Computed values

Calculations on a substitutional Au impurity at the Al site (Au_{Al}) in w-AlN (charge 0, spin 1, about C1 symmetry, nucleus: Al with 4 N at 1.87 to 1.90 Å, 3.14 Å from the atom with the most spin) with PBEsol on HSE06 geometries yield a quadrupole coupling eQVzz/h of ²⁷Al of 3.05 MHz and a net spin on the atom (in its Voronoi cell) of 0.004 electrons.
Calculations on the band of the skeletal bend at CH bonded to two C and Hf (the lower in wavenumber of 2 such; 4 modes per cell) at the reacting site after the step O-Hf(C5H5)2Cl* + H2O → O-Hf(C5H5)2(OH)* + HCl (earlier: HfCp2Cl2 binds at O-H and loses Cl as HCl) on α-cristobalite SiO₂(101) with a single-silanol density of 4.9 nm⁻² (supercell cross-section 1.6 nm²) with r2SCAN+rVV10 (remark: such values missed their lab check in r2SCAN+rVV10; the product may have lower forms) yield a harmonic wavenumber (intensity-weighted mean) of 636 cm-1 and a harmonic wavenumber with D in place of H of 562 cm-1.
Calculations on a Ga atom (neighbours O at 1.82, 1.84 and 1.88 Å; H at 1.58 Å; nearest metal Ga at 3.03 Å; 1.58 Å from the defect) at an O vacancy holding one H (charge +1; as H on metal; the missing O was bonded to 3 Ga; nearest metals Ga at 1.7 Å, Ga at 1.9 Å, Ga at 2.3 Å, Ga at 3.0 Å and Ga at 3.7 Å) in amorphous Ga2O3 with DFT-r2SCAN (remark: not checked against measurements; a learned potential made the glass; without the cell's charged background, about 0.2 eV higher per unit of positive charge; with the core hole its sign may differ) yield an initial-state Ga 1s binding-energy shift (relative to its element's mean in the defect-free film) of 0.49 eV and an initial-state Ga 1s binding-energy shift (relative to the same atom without the defect) of 0.60 eV.
Calculations on the reaction OH* + tBuOH → OtBu* + H2O (surface group's replacement) on hydroxylated monoclinic HfO2(-111), with 2.3 terminal OH and 2.3 bridging OH per nm² (1.31 nm² cell) with r2SCAN+rVV10 yield a H-O distance at the transition state (a bond that the reaction forms) of 1.13 Å, a Hf-O distance at the transition state (a bond that the reaction forms) of 2.20 Å, a O-H distance at the transition state (a bond that the reaction breaks) of 1.35 Å, a Hf-O distance at the transition state (a bond that the reaction breaks) of 2.18 Å and a lower bound on the transition state's imaginary frequency of 238 cm-1.
With DFT-r2SCAN, we obtain for Ta on Ni's site in amorphous Ni50Ta50 (mean over sites) (remark: this method missed its lab check; a learned potential made the glass; some hops end in hardly any well; only 1 site gave a value; sites were chosen for an easy hop of the host's atom) an activation energy of the vacancy hop relative to Ni's own (barrier difference less binding) of 0.70 eV.
Calculations on one CH₄ molecule on free-standing graphene with a six-atom pore (one ring) with HSE06-D3(BJ) on r2SCAN+rVV10 geometries (remark: r2SCAN+rVV10 missed its lab check on the few such cases measured; one such state, which may not be the lowest) yield an energy relative to the free gas (dissociated and chemisorbed) of -8.72 eV.
With r2SCAN+rVV10, we obtain for the band of the Al-O stretch of OH bonded to Al (one mode per cell) at the reacting site before the step O-H* + SiMe3(NMe2) → O-SiMe3* + HNMe2 on hydroxylated α-Al₂O₃(11̄02) slab bearing 4.1 terminal and 4.1 bridged OH per square nanometer of surface (supercell cross-section 1.2 nm²) (remark: such values missed their lab check in r2SCAN+rVV10) a harmonic wavenumber of 675 cm-1 and a harmonic wavenumber with D in place of H of 672 cm-1.
With DFT (LDA), we obtain for NaCl-type ZnO with 16.7% Na and 16.7% In substitution on the cation sublattice (unstressed, disorder represented by a single Zn₃₂Na₈In₈O₄₈ quasirandom cell) (remark: not checked against measurements) a lattice constant a of 4.323 Å.
Calculations on the second transition state of OH⁻-induced Si-Ge bond cleavage, with N(CH₃)₄⁺ present, in the SiGe cluster model SiH(OH)₂-GeH₃ in aqueous solution (3 further explicit waters, etchant at 1 mol/L, its parts already together, associative path; at this point: Si-Ge breaks) with ωB97M-V/SMD//B3LYP-D4 yield a Si-Ge Wiberg bond order (bond to the leaving group) of 0.51, an intrinsic atomic orbital charge on the central Si of 1.48 e and an intrinsic atomic orbital charge on the leaving Ge of -0.19 e.
Calculations on an In atom (bonded to 4 O at 2.00 to 2.22 Å) in amorphous In-Ga oxide (In:Ga = 3:1) (defect-free, quenched sample 7) with LAK on r2SCAN geometries (remark: such values missed their lab check, which had only other elements; a learned potential made the glass) yield a quadrupole coupling C_Q of ¹¹⁵In of -413 MHz.
Calculations on the Ca-Hf pair (Ca_{Y}–Hf_{Y}) in cubic Y₂O₃ (No. 206) (charge +1, spin 1/2, on the Y site with 6 O at a mean 2.28 Å and the Y site with 6 O at a mean 2.28 Å, about C1 symmetry, nucleus: O with 4 Y at 2.25 to 2.33 Å, 2.85 Å from the atom with the most spin) with PBEsol on HSE06 geometries yield an isotropic ¹⁷O hyperfine coupling a of -4.26 MHz, an axial ¹⁷O hyperfine coupling b (A∥ = a + 2b) of -13.9 MHz and a net spin on the atom (in its Voronoi cell) of 0.092 electrons.
Calculations on the reaction N-TiF3* + NH3 → N-TiF2(NH2)* + HF (co-reactant's ligand exchange; following N-H* + TiF4 → N-TiF3* + HF; the grafted Ti is bonded to one N of the surface) on TiN(111) terminated by a full NH layer at the next N lattice sites (periodic surface cell, 0.93 nm²) with transition-state theory on r2SCAN+rVV10 (remark: this method missed its lab check on barriers; the products lie above the transition state) yield a log10 of the rate of crossing the barrier in s⁻¹ (from the gas at 1 Torr, per free site, 100 °C) of -8.4, a log10 of the rate of crossing the barrier in s⁻¹ (from the gas at 1 Torr, per free site, 200 °C) of -6.2, a log10 of the rate of crossing the barrier in s⁻¹ (from the gas at 1 Torr, per free site, 300 °C) of -4.8, a log10 of the rate of crossing the barrier in s⁻¹ (from the gas at 1 Torr, per free site, 400 °C) of -3.8, a log10 of the rate constant of crossing the barrier in s⁻¹ (from the adsorbed state, 100 °C) of -3.5 and a log10 of the rate constant of crossing the barrier in s⁻¹ (from the adsorbed state, 200 °C) of 0.0.
Calculations on an O atom (bonded to 2 In and 1 Zn at 1.98 to 2.05 Å) in a-InGaZnO (In:Ga:Zn = 5:1:3) (quenched structure 5, no defects) with LAK on r2SCAN geometries (remark: such values missed their lab check; a learned potential made the glass) yield a quadrupole coupling C_Q of ¹⁷O of 4.95 MHz.
Calculations on an O atom (bonded to 4 Hf at 2.13 to 2.30 Å; 3.4 Å from the defect's centre; 1.4 Å into the amorphous HfO2 from the interface) at interstitial H (charge +1; 1.9 Å into the amorphous HfO2 from the interface) in a stack of a-HfO₂-coated a-Al₂O₃ with r2SCAN ΔSCF on HSE06 geometries (remark: atoms' shifts narrowly missed their lab check; one small model of the interface; includes a wider rearrangement of the stack) yield a core-level O 1s binding-energy shift (relative to the same atom without the defect) of 0.36 eV.
Calculations on the reaction Al(C2H5)3* → Al(C2H5)2* + C2H5* on Al/Ni-terminated NiAl(110) precovered with 3.0 (EtCp) per nm² (cell cross-section 1.64 nm^2) with RPBE//rev-vdW-DF2 (remark: it binds differently on the clean surface; the clean surface's cell may differ in width) yield an energy of the transition state less that on the clean surface, both relative to the gas of 1.07 eV.
Calculations on substitutional Ga on an Hf site near the amorphous HfO₂/amorphous In₃GaZn₂O₈ interface (0.7 Å into the amorphous HfO2 from interface 2, at a site bonded to 8 O, Fermi level at the VBM of amorphous In3GaZn2O8, against α-Ga and hcp Hf) with DFT-r2SCAN (remark: one site in one model; not checked against measurements) yield a formation energy (charge 0) of 7.19 eV and a formation energy (charge -1) of 7.52 eV.